Calculated properties

Calculations on a neutral vacant niobium site in tetragonal MgNb₃Ru₄ (I4/mmm, #139) with r2SCAN yield a net magnetic moment of the vacancy supercell relative to the pristine supercell of 0.00 Bohr magnetons.
Calculations on AgAu3Sc4O8 (Pmma) with the study of doping limits (r2SCAN, against HSE06's band edges) yield an n-type doping limit (E_CBM − E_F) of 1.89 eV and a VBM-referenced Fermi energy at the hole-doping limit of -1.34 eV.
Calculations on orthorhombic LuMoO₃ (Pnma, #62) with r2SCAN yield a magnetic moment per atom of 0.0 μ_B/atom.
With r2SCAN, we obtain for cubic BaO₃Sn (Pm3̄m, #221) a crystallographic density D_x of 7.16 g/cm³, a formation energy with respect to competing phases of -36 meV atom⁻¹ and an atomisation energy per atom of 5.23 eV/atom. When it is measured, the density is 7.24 g/cm³.
With r2SCAN+U+rVV10, we obtain for monoclinic CuO₃Ta (211̄) (P2₁/c, #14) a surface formation energy of 1.0 J/m2.
With r2SCAN, we obtain for triclinic O₄₉V₃₁ (P1, #1) a volume of 10 A^3/atom.
Calculations on rhombohedral HfO₆Ti₂V (R3, #146) with r2SCAN yield a maximum on-site magnetic moment of 1.98 Bohr magnetons, a volume magnetization μ_0M of 0.11 T, a Fermi-level spin polarization magnitude of 100 % and an E(lowest non-FM order) − E(FM) of 19 meV per magnetic atom.
With r2SCAN+rVV10, Reuss's bound at 300 K, we obtain for tetragonal BiCaClO₂ (I4mm, #107) a r2SCAN Reuss-averaged bulk modulus at 300 K of 38.9 GPa.
Calculations on Bi3SCl7 (P3m1) with r2SCAN+D4 yield a crystallographic density D_x of 4.48 g/cm³ and a formation energy with respect to competing phases of 27 meV atom⁻¹.
With r2SCAN+rVV10, we obtain for trigonal O₁₅Sr₅Ta₄ (P3̄m1, #164) an E_form of -3.4 eV/atom.
With r2SCAN, we obtain for monoclinic Al₈CuO₄₈Y₂₃ (Pm, #6) a compression modulus of 144 GPa.
Calculations on a neutral Zn vacancy in Sr5Pt2Zn5 (C2/m) (Zn-rich) with r2SCAN yield an E_form of 0.5 eV.
With r2SCAN, we obtain for SrRh (Pm-3m) a magnetic moment per atom of 0.0 μ_B/atom.
Calculations on the (101) surface of NbBO4 (I41/amd) with HSE06, with the vacuum from r2SCAN+rVV10 yield a HSE06 depth of the valence band maximum below the vacuum level of 8.12 eV and an E_vac − E_CBM (HSE06, most stable face) of 3.83 eV.
With r2SCAN, we obtain for the (100) surface of HfTi4N (C2/c) a surface formation energy of 2.2 J/m2.
Calculations on triclinic In₃Li₃Mg₂S₁₃Se₂Zn₇ (P1, #1) with r2SCAN yield a crystallographic density D_x of 3.70 g/cm³, a formation energy with respect to competing phases of 34 meV atom⁻¹ and an atomisation energy per atom of 3.39 eV/atom.
With r2SCAN, we obtain for the (001) surface of LiMgNiZn3 (C2) an adsorption energy of the undissociated H₂ molecule with the r²SCAN meta-GGA of -0.09 eV.
Calculations on CaCu3Co4O12 (Im-3) with r2SCAN yield a compression modulus of 231 GPa.
With r2SCAN+rVV10, we obtain for orthorhombic CuHfInS₄ (110) (Imma, #74) a surface formation energy of 0.7 J/m2.
With r2SCAN, we obtain for rhombohedral Ni₁₅Sc₆Si₇ (R3̄m, #166) a volume of 13 A^3/atom.
With r2SCAN, we obtain for orthorhombic Ag₃InK₂ (011) (Pmma, #51) a surface formation energy of 0.4 J/m2.
Calculations on orthorhombic AlNa₃Te₃ (Pnma, #62) with r2SCAN+rVV10 yield a crystallographic density D_x of 3.89 g/cm³ and an atomisation energy per atom of 3.05 eV/atom.
With r2SCAN+rVV10, we obtain for tetragonal Cl₂La₄O₄Sb (I4/mmm, #139) a magnetic moment per atom of 0.0 μ_B/atom.
Calculations on triclinic AlB₆GdO₁₈Sr₅Y (P1, #1) with r2SCAN yield a compression modulus of 73 GPa.
With r2SCAN, we obtain for tetragonal CoCuPt₂ (P4/mmm, #123) an E_form of -0.2 eV/atom.
With r2SCAN+rVV10, we obtain for trigonal PtS₄Ti (P3m1, #156) a magnetic moment per atom of 0.0 μ_B/atom.
With r2SCAN, we obtain for tetragonal Fe₂MnSn (110) (P4/mmm, #123) a surface formation energy of 1.4 J/m2.
With r2SCAN+rVV10, we obtain for trigonal Ho₃Li₄ScTe₈ (P3̄m1, #164) a modulus of rigidity of 25 GPa and a Young's modulus of 62 GPa.
With r2SCAN, we obtain for triclinic AuNa₂₃O₃₆Si₁₂ (21̄0) (P1, #1) (remark: may be polar) a surface formation energy of 0.6 J/m2.
Calculations on orthorhombic B₄Fe₃V (Pmm2, #25) with r2SCAN yield a magnetic moment per atom of 0.8 μ_B/atom.
Calculations on La3GeN (Cmcm) with r2SCAN+rVV10 yield a magnetic moment per atom of 0.0 μ_B/atom.
Calculations on monoclinic Ag₃Hg₂Sc (110) (C2/m, #12) with r2SCAN (remark: perhaps lowered by a distortion) yield a surface formation energy of 1.0 J/m2.